We ran r²SCAN on Zn/Hf co-doped zinc-blende Al0.67Sc0.33N (8.33% Zn and 8.33% Hf, as fractions of cation sites) (relaxed lattice parameters and positions (zero stress), one Al24Sc16Hf4Zn4N48 SQS, no configurational averaging) (remark: not checked against measurements) and found that its a-axis lattice parameter is 4.604 Å.
When perovskite BaTiO3 with 1 Y substituting for Ti and 1 H interstitial per 8 formula units (most stable configuration found, fully relaxed, P1 symmetry, pseudocubic a ≤ b ≤ c) is calculated with DFT-LDA (remark: not checked against measurements), the cell length a is 3.969 Å, the lattice parameter b is 4.018 Å, the unit cell parameter c is 4.065 Å, the volume per formula unit is 64.81 Å^3, the average bond angle at the anions bridging octahedra is 171.3 ° and the maximum absolute deviation of the lattice angles α, β, γ from 90° is 0.2 °.
When rock-salt ZnO doped with 41.7 at.% Ca (cation basis) (relaxed lattice parameters and positions (zero stress), one Zn28Ca20O48 SQS, no configurational averaging) is calculated with r2SCAN+rVV10 (remark: not checked against measurements), the a-axis lattice parameter is 4.499 Å.
When Be (space group P63/mmc) is calculated with GGA-PBEsol, the a-axis length is 2.258 Å and the unit-cell parameter c is 3.560 Å.
We ran GGA-PBEsol on RP-structured Ba4Zr3O10 ((001) film, biaxial ε = 0%, Cmce structure, a and b (a ≤ b) along the ideal RP cell) (remark: not checked against measurements; its symmetry isn't settled) and found that its cell length a is 4.182 Å, its lattice parameter b is 4.182 Å, its unit cell parameter c is 29.985 Å, its volume per formula unit is 262.25 Å^3 and its average bond angle at the anions bridging octahedra is 174.2 °.
We ran r2SCAN+rVV10 on AlN with dual cation substitution by Mg (16.7%) and Si (16.7%) in the layered-hexagonal (h-BN-type) phase, layers held planar (lattice-matched in plane to wurtzite (0001), biaxially strained by +2%, one SQS supercell (Al32Mg8Si8N48)) (remark: not checked against measurements) and found that its a-axis lattice parameter is 3.179 Å and its c lattice parameter is 4.314 Å.
We ran GGA-PBEsol on polar orthorhombic (Pca21) Hf0.5Zr0.5O2 with Ca on 3.12% of the cation sites and W on 3.12% of the cation sites (relaxed lattice parameters and positions (zero stress), one Hf15Zr15CaWO64 SQS, no configurational averaging) (remark: not checked against measurements) and found that its a-axis lattice parameter is 5.247 Å, its lattice constant b is 5.038 Å and its c lattice parameter is 5.064 Å.
When polar o-ZrO2 with 6.25% of the cations replaced by Nd and 1.56% of the O sites left vacant as compensation (film orientation (111), +2% biaxial strain, Zr30Nd2O63 simulation cell, one quasi-random structure) is calculated with r²SCAN (remark: not checked against measurements), the a-axis lattice parameter is 5.353 Å, the lattice constant b is 5.140 Å and the c lattice parameter is 5.166 Å.
We ran GGA-PBEsol on (Ba, Hf) co-substituted perovskite CaTiO3 (4 Ba on Ca sites and 4 Hf on Ti sites per 8 formula units) (SG P1, 1 SQS cell, unstressed, pc axes a ≤ b ≤ c) (remark: not checked against measurements) and found that its cell length a is 3.969 Å, its lattice parameter b is 3.993 Å, its unit cell parameter c is 4.053 Å and its volume per formula unit is 64.24 Å^3.
When rs-Al0.75Sc0.25N with 8.33 cation% Zn and 8.33 cation% Zr (relaxed lattice parameters and positions (zero stress), one Al28Sc12Zr4Zn4N48 SQS, no configurational averaging) is calculated with r2SCAN+rVV10 (remark: not checked against measurements), the a-axis lattice parameter is 4.251 Å.
When GaN with dual cation substitution by Mg (4.17%) and Sn (4.17%) in the layered-hexagonal (h-BN-type) phase, layers held planar (relaxed lattice parameters and positions (zero stress), one Ga44Mg2Sn2N48 SQS, no configurational averaging) is calculated with GGA-PBEsol (remark: not checked against measurements), the a-axis lattice parameter is 3.332 Å and the c lattice parameter is 4.718 Å.
We ran r2SCAN+rVV10 on rs-GaN with 12.5 cation% Mg and 4.17 cation% Mo (relaxed lattice parameters and positions (zero stress), one Ga40Mg6Mo2N48 SQS, no configurational averaging) (remark: not checked against measurements) and found that its a-axis lattice parameter is 4.240 Å.